DFT results

silanol-terminated SiO2(101) in the α-cristobalite structure, αOH = 4.9 OH/nm² (single silanols only), reaction O-Ru(EtCp)* + O3 → O-Ru(EtCpO3)* (oxidant's insertion; following O-H* + Ru(EtCp)(dmpd) → O-Ru(EtCp)* + Hdmpd; the grafted Ru is bonded to one O and one OH of the surface; dmpd = 2,4-dimethylpentadienyl), 1.63 nm² cell
functional: RPBE//r²SCAN+rVV10
remark: not checked against measurements; a spin crossing wasn't calculated; its electronic state is in doubt; one determinant describes ozone poorly; the surface has already gained unpaired spins
highest minimum-to-saddle barrier: 0.98 eV

clean β-Ga2O3(010) surface, etch step Cl2(g) → Cl (on 1 O) + Cl (on 2 Ga), with the surface's O-Ga formed (Cl2 breaking its Cl-Cl bond), 1.37 nm² cell
functional: HSE06-D3(BJ)//r²SCAN+rVV10
remark: not checked against measurements; the surface is metastable, as it has a lower form
forward barrier from the adsorbed state: 0.19 eV
barrier height relative to the separated reactants: -0.50 eV
Ea (reverse): 1.11 eV

stepped Si(001)-(2×1) (rebonded SB steps, otherwise clean), reaction PH2* → PH* + H* (decomposition of an adsorbed fragment; the group's H moves to a surface Si atom that is three or more bonds from its site, and its P atom bonds to a surface Si atom that is bonded to its site) at two neighbouring rebonded atoms at a step's foot (Si-PH2 and Si-H), 4.73 nm² cell
functional: RPBE//r²SCAN+rVV10
remark: r2SCAN+rVV10 missed its lab check on barriers; a bare dimer is flat rather than buckled in some state; a spin crossing wasn't calculated; its electronic state is in doubt; the steps were kept buckled, though a level form with spins is lower in some methods
E_act: 1.22 eV
energy barrier of the reverse step: 1.43 eV

amorphous Si2N2O with 1.7 NH2, 3.4 OH and 3.4 NH per nm², reaction NH2* + H2O → OH* + NH3 (surface group's replacement), 1.18 nm² cell
functional: r²SCAN+rVV10
remark: not checked against measurements; its edge-sharing tetrahedra may be unusually reactive; one patch of a glass that a learned potential made
forward barrier from the adsorbed state: 1.23 eV
ETS relative to the separated reactants: 0.31 eV
reverse barrier from the adsorbed products: 0.83 eV

monolayer MoS2, with one top S in 16 missing, reaction WF6 → WF5* + F* (dissociative adsorption), 1.40 nm² cell
functional: r²SCAN+rVV10
remark: this method missed its lab check on barriers; the saddle covers only part of the step
Ea (relative to the adsorbed state): 1.05 eV
transition state energy with respect to the isolated reactants: 0.72 eV
energy barrier of the reverse step: 0.47 eV
Ea,overall (largest energy increase from any state to a later one): 1.05 eV

(110)-oriented rutile SnO2 with a bare surface, ligand transfer O* + BBr3 → O-BBr2* + Br*, which hands Br to a top Sn atom (originally bonded to 5 O), 1.29 nm² cell
functional: r²SCAN+rVV10
remark: not checked against measurements; no saddle was found; sensitive to the slab's thickness; the barrier from the intact adsorbed state is unknown
activation energy referenced to the starting configuration of the path: 0.00 eV

hydroxylated α-Al2O3(0001), with 15.3 bridging OH per nm², reaction O-H* + O-B(OH)2* → (O)2B(OH)* + H2O (condensation; following O-H* + BCl3 → O-BCl2* + HCl and then O-BCl2* + H2O → O-BCl(OH)* + HCl and then O-BCl(OH)* + H2O → O-B(OH)2* + HCl; the grafted B is bonded to one O of the surface), 1.37 nm² cell
functional: r²SCAN+rVV10
remark: not checked against measurements
barrier height ΔE‡: 1.76 eV
reverse barrier from the adsorbed products: 0.41 eV

clean Ge(111)-2×2 with adatoms, reaction H2Se(g) → SeH* + H* (dissociative adsorption; SeH goes to the Ge adatom and H to the Ge rest atom) at an adatom and the nearest rest atom (bare Ge and bare Ge), 1.66 nm² cell
functional: r²SCAN+rVV10
remark: this method missed its lab check on barriers
Ea (relative to the adsorbed state): 0.06 eV
transition state energy with respect to the isolated reactants: -0.29 eV
energy barrier of the reverse step: 1.08 eV
Ea,overall (largest energy increase from any state to a later one): 0.06 eV

As-dimer-terminated GaAs(100)-(2×2) with one H per dimer, etch step *Ga + *AsH + HCl(g) + H2O(g) → *Ga-Cl + *AsH-H + H2O(g) (HCl splitting its H-Cl bond over Ga and AsH, with H2O as the proton's relay), 1.28 nm² cell
functional: ωB97M-V//r²SCAN+rVV10
remark: not checked against measurements
activation energy Ea, referenced to the adsorbed state: 1.01 eV
TS energy relative to separated reactants: 0.32 eV
reverse barrier from the adsorbed products: 1.41 eV

(100)-(2×1) Si0.5Ge0.5 with one Cl on each dimer atom, etch step (*Ge)2(*GeCl)SiCl + Cl(g) → (*Ge)2SiCl2 + *GeCl• (Cl• breaking the Si-Ge dimer bond, from the Si side), at a site where one Si atom starts bonded to Cl at 2.04, Ge at 2.38, Ge at 2.39, Ge at 2.46 Å, 1.22 nm² cell
functional: RPBE//r²SCAN+rVV10
remark: r2SCAN+rVV10 missed its lab check on barriers; its electronic state is in doubt; one random arrangement of the alloy; semilocal DFT tends to lower or remove radicals' barriers
activation energy referenced to the starting configuration of the path: 0.10 eV
Eb,rev: 0.12 eV

hydrogen-terminated AlN(0001) surface, reaction InCH3(g) + H* → InH(CH3)* (insertion in a surface bond) at a surface Al atom, H on three top atoms in four, 1.00 nm² cell
functional: rev-vdW-DF2//r²SCAN+rVV10
remark: not checked against measurements; a lower path may exist
Ea (relative to the adsorbed state): 1.64 eV
transition state energy with respect to the isolated reactants: -0.74 eV

ZnF2(110) facet, ligand transfer F* + GaCl3 → Cl* + GaFCl2, which hands Cl to a top Zn atom (originally bonded to 5 F), 1.65 nm² cell
functional: RPBE//r²SCAN+rVV10
remark: r2SCAN+rVV10 missed its lab check on barriers; no saddle was found
activation energy Ea, referenced to the adsorbed state: 0.55 eV